Compound, System, Theory, Mean Be–As distance over 4 neighbors of the defect Be atom in a 64-site cell with one k-point [Å], Mean Si–As distance over 4 neighbors of the defect Si atom in a 64-site cell with one k-point [Å]
AsGa, "(Be_Ga–Si_Ga) defect complex, charge state 0, Cs symmetry", RPBE at r2SCAN's lattice, 2.274, 2.401